- HfSnS2Te2 (space group P-3m1), +2% biaxial strain in the (0001) plane, other dimensions held: rev-vdW-DF2 (remark: doubtful) energy difference ΔE with respect to the unstrained lattice 7.420 meV/atom
- MoSTe (space group Imma): r2SCAN density ρ 6.840 g cm⁻³, average nearest-neighbor distance 2.514 Å, unit-cell edge length a 5.690 Å, length of lattice vector b 7.922 Å, unit cell dimension c 5.506 Å, average distance from the Mo site to its 2 nearest neighbors 2.371 Å
- CS₂ (space group P4₂/mnm), at 3 GPa: HSE06+BSE binding energy Eb of the lowest-energy direct exciton 1.289 eV, first bright exciton energy EX 2.171 eV
- CrMoB₄ (space group P6/mmm): HSEsol calculated band gap Eg 0.0 eV
- MnCoGe (space group P6₃/mmc): PBEsol atomic volume 12 Å^3/atom
- Hf₇AlC₂N₂ (space group Pmm2), +3% biaxial strain in the (001) plane, other dimensions held: LDA density of states N(E) averaged over approximately EF ± 0.4 eV 0.521 states/eV per atom
- Mo₂N (space group P-31m): OFR2 enthalpy of formation -0.4 eV/atom; vs experiment: Mo2N (phase not stated): formation enthalpy -19.5 kcal/mol (298.15 K, combustion calorimetry)
- Li₂TiBr₆ (space group P-31m), on the lattice of Li2HfBr6: rev-vdW-DF2 elastic stiffness constant C13 1.74 GPa, elastic stiffness constant C33 17.28 GPa, elastic stiffness constant C44 3.45 GPa, ν (Hill average) 0.237
- Mo₂TiSe₆ (space group C2/m): r2SCAN+rVV10 enthalpy of formation -0.8 eV/atom
- GaVO₄ (space group Pnc2): mBEEF enthalpy of formation -2.3 eV/atom
- Hg₄Zn₂S₃Te₃ (space group P3m1), at 3 GPa: SOGGA atomic volume 26 Å^3/atom
- BiSe₂ (space group P-1), at 4 GPa: PET-OMat-S+D3(BJ) (machine-learned potential) atomic volume 25 Å^3/atom